First-principles data

a-In–Ga–Zn–O with cation ratio In:Ga:Zn = 1:2:1, Ga atom (bonded to 4 O; 3.49 Å from the defect) at an O vacancy holding two H (charge +2; as one H on metal and a hydroxyl; the missing O was bonded to 2 In, 1 Ga and 1 Zn; nearest metals Zn at 2.0 Å, Ga at 2.1 Å, In at 2.5 Å, In at 2.9 Å and Ga at 3.2 Å) by r2SCAN (remark: not checked against measurements; a learned potential made the glass; without the cell's charged background, about 0.2 eV higher per unit of positive charge; with the core hole its sign may differ) → initial-state Ga 1s core-level binding energy shift relative to the Ga average in the defect-free film -0.45 eV, Ga 1s binding energy shift without final-state effects, relative to the same atom in the absence of the defect 0.01 eV
the gas-phase dissociation CF3CH2I → CF3CHI + H, parent molecule: 1,1,1-trifluoro-2-iodoethane by CCSD(T)//ωB97X-D3(BJ) (remark: not checked against measurements) → energy required to break the bond at T = 0 K 4.26 eV
SiH₃F adsorbed on Ni-terminated δ-Ni₂Si(100) (axes b < a < c) by detailed balance with unit sticking on r2SCAN+rVV10//rev-vdW-DF2 (remark: the same calculation in rev-vdW-DF2 missed its lab check on binding energies) → log10 of the rate constant for desorption in s⁻¹ at 200 °C -6.0, log10 of the rate constant for desorption in s⁻¹ at 300 °C -2.1, log10 of the rate constant for desorption in s⁻¹ at 400 °C 0.6
clean, distorted cubic TaN(100) surface, Cl atom (bonded to Ta of the surface) of reacted SiHCl3 (split into Cl2HSi (on Ta) and Cl (on Ta)), areal coverage of 0.65 per square nanometer by PBEsol ΔSCF on r2SCAN+rVV10 geometries (remark: not checked against measurements; the thin slab distorts; the surface is metastable, as it has a lower form; the slab is probably too thin, so it may be 0.4 eV off; other products may be lower) → Cl 2p3/2 binding energy plus the adsorbate-free surface's work function minus the 2p3/2 binding energy of Cl bonded to Si in gaseous SiHCl₃ -4.64 eV
post-reaction complex of the abstraction MoBr₄ + CH₃ → MoBr₃ + CH₃Br in the gas phase, on the quartet potential energy surface by PW6B95-D3(BJ)//ωB97X-D3(BJ) (remark: not checked against measurements) → ΔH(298 K) relative to separated reactants -45.6 kJ mol⁻¹
hydrogenated amorphous carbon (a-C:H) with 36% H (modelled as C96H54), one Xe atom by rev-vdW-DF2 on r2SCAN+rVV10 geometries (remark: not checked against measurements; the glass is a bond-switching model; in some cells the gas is partly an ion, which semilocal DFT favours) → gas permeation barrier, taken as the maximum insertion energy along the easiest path through the glass with respect to the free gas (median of 5 supercells) 4.16 eV, median diffusion barrier over 5 cells (highest point on the lowest-barrier path through the glass, relative to the lowest-energy site) 3.81 eV
gaseous Al(N(CH3)2)2(CH3), 10 Pa diluted in 100 Pa N₂ by unimolecular rate theory on r2SCAN-D4//PBE0-D3(BJ) (remark: the same calculation in ωB97M-V missed its lab check on main-group rates) → log10 k_uni (k_uni in s⁻¹, summed over all one-step decomposition channels) at 100 °C -9.5, log10 k_uni (k_uni in s⁻¹, summed over all one-step decomposition channels) at 200 °C -4.8, log10 k_uni (k_uni in s⁻¹, summed over all one-step decomposition channels) at 300 °C -1.6, log10 k_uni (k_uni in s⁻¹, summed over all one-step decomposition channels) at 400 °C 0.6, temperature at which the overall one-step unimolecular dissociation rate reaches 0.01 s⁻¹ 285 °C
M-phase (P21/c) HfO₂ (1̄11) film with 5 layers of metal ions and vacuum on both sides, H₂O uptake: 1 per 44 Å² per face by r2SCAN+rVV10 (remark: not checked against measurements) → mean metal–ligand bond distance ⟨d⟩ in metal layer 1 numbered from the surface and averaged over the two faces 2.136 Å, mean metal–ligand bond distance ⟨d⟩ in metal layer 2 numbered from the surface and averaged over the two faces 2.125 Å, mean metal–ligand bond distance ⟨d⟩ in metal layer 3 numbered from the surface and averaged over the two faces 2.124 Å
aqueous conversion of [Y(H3SiO4)(H2O)7]²⁺ (dodecahedral, singlet, ligand bound by 1 O, protonated at O ×3) to [Y(H3SiO4)(H2O)6]²⁺ (capped trigonal prismatic, singlet, ligand bound by 1 O, protonated at O ×3), balanced by liquid water; ligand, in any protonation state: silicate by PBE0-D3(BJ)/SMD//B3LYP-D4 with no outer waters (remark: not checked against measurements) → standard Gibbs energy change (ΔG°, 25 °C) 2.5 kJ mol⁻¹
SiH₃SiH₂SiH₂(ads) → SiH₃SiH₂(ads) + SiH₂(ads) on TiSi(210) (Si termination, cell axes b < c < a) by r2SCAN+rVV10//rev-vdW-DF2 (remark: the same calculation in rev-vdW-DF2 missed its lab check; an adsorbate has partly split) → transition-state energy relative to the adsorbed reactant 0.83 eV
bare Cu(111), trimethoxy(propyl)silane adsorbed, 1.48 nm² cell by r2SCAN+rVV10 → shortest adsorbate–surface O–Cu distance (O of the adsorbate, Cu of the surface) 2.24 Å, net Bader charge on the adsorbed molecule -0.04 e
hydrogenated amorphous silicon carbon nitride (SiCN:H) with 39 at.% H (model composition Si₃₆N₂₂C₂₈H₅₄), reaction Si-N + CH3OH → Si-OCH3 + H-N of one molecule with one Si-N bond, one site chosen for a low TS energy: bond length 1.75 Å, Si under attack bound to 1 H and 3 N, departing N bound to 3 Si at 113° and 122° from the bond by rev-vdW-DF2 on r2SCAN+rVV10 geometries (remark: the same calculation in r2SCAN+rVV10 missed its lab check on reaction energies; the glass is a bond-switching model) → overall reaction energy from the free gas molecule and guest-free glass to the product (negative if downhill) -0.16 eV
HCl on fully dehydroxylated α-quartz SiO₂(0001), closed by siloxane bridges, intact molecule, surface coverage 0.70 nm^-2 by RPA@PBEsol//r2SCAN+rVV10 (remark: not checked against measurements) → E_ads (negative for stable adsorption) -0.15 eV
Al(CH₃)₃Br(ads) → Al(CH₃)₂Br(ads) + CH₃(ads) on Mo(321) by rev-vdW-DF2 (remark: the saddle is mainly another motion than the bond's breaking) → Al-C bond length in the transition state (breaking bond) 2.04 Å, modulus of the imaginary harmonic frequency of the transition structure on a rigid slab 68 cm⁻¹, total net Bader charge of the adsorbed species in the TS geometry -0.65 e, ΔE_ZPE‡ for the forward reaction -0.03 eV
a-InGaZnO₄ (low density, 5.24 g/cc), O atom (of a hydroxyl; neighbours In at 2.11 Å (which has 5 O), Zn at 2.17 Å (4 O), Zn at 2.19 Å (4 O); H at 0.973 Å; 0.97 Å from the defect) at interstitial H (charge +1; as a hydroxyl; nearest metals In at 2.6 Å, Zn at 2.7 Å, Zn at 2.7 Å, Zn at 2.7 Å and Ga at 3.3 Å), spectral broadening 1 eV, measured ZnO peak used as the energy calibration standard by r2SCAN with a full core hole (remark: such values missed their lab check; a learned potential made the glass) → rising-edge energy at 0.25 Mb in the O K-edge absorption spectrum 533.44 eV, center of mass of the O K-edge XAS spectrum between 528 and 548 eV 539.12 eV, energy of the 1st of 2 peaks in the oxygen K-edge X-ray absorption spectrum 536.8 eV, energy of the 2nd of 2 maxima in the oxygen K-edge X-ray absorption spectrum 545.5 eV
Ga-Zn-O in the amorphous phase (Ga:Zn at. ratio 2:1), O atom (bonded to 1 Ga and 3 Zn; 3.87 Å from the defect) at an O vacancy holding two H (charge +2; as one H on metal and a hydroxyl; the missing O was bonded to 3 Ga; nearest metals Ga at 1.6 Å, Ga at 2.0 Å, Ga at 2.7 Å, Ga at 3.4 Å and Ga at 3.4 Å) by HSE06 on r2SCAN geometries (remark: such values missed their lab check; a learned potential made the glass; includes a lasting rearrangement of the glass) → C_Q(¹⁷O) 4.97 MHz